DFT (r2SCAN) gives the (001) surface of Sc5GeSe5 in C2/m (ending in half a plane of Se over ScSe) a displacement of surface selenium atoms away from the middle of the slab of 0.01 Å. r2SCAN with HSE06 band edges predicts that Si-site P (P$_\text{Si}$) in monoclinic La$_2$SiO$_5$ in C2/c, no. 15 (Wyckoff position 8f (0.17, 0.4, 0.56)) (remark: further charges may be stable) has a transition level (+1/-1) above E$_v$ of 4.77 eV and a transition level (+1/-1) below E$_c$ of 0.80 eV.